Simulation summary

| crystal | functional | ΔH_f [eV per atom] |
|---|---|---|
| monoclinic Ba2BiTaO6 | r²SCAN+D3(BJ)-ATM | -2.81 |